YB2C (Pbam), (100) surface, 13.4 Å film | PBEsol | density of states within about 0.2 eV of the Fermi level 0.196 states/eV per atom
RbKSn2Bi2 (P3m1), neutral Bi interstitial, 24-atom cell, from the pure elements | r2SCAN+rVV10 | formation energy 1.47 eV
Ba-Au compound BaAu2 (I4_1/amd), (100) facet, 8.9 Å film | r2SCAN | surface energy 0.73 J/m²
B4NP2As (Cm), Si substituting for B (Si(B)) (next to 3 As and 1 P), 1 in 16 | r2SCAN | substitution energy 3.12 eV
Pt-Ni-Cu compound PtNiCu2 (I-4m2) | HSE06 (remark: doubtful: it includes the strain energy of another functional's geometry) | formation energy -0.03 eV per atom
VIrAl2 (Fm-3m), (110) surface, 4.3 Å film | PBEsol | surface energy 2.15 J/m²
U2RhC2 (uranium rhodium carbide) (I4/mmm) | r2SCAN | net magnetic moment 0.54 μB per atom
MnSn2O2Cl2 (C2/m) | r2SCAN+rVV10 (remark: not the ground state) | volume 20.0 Å³ per atom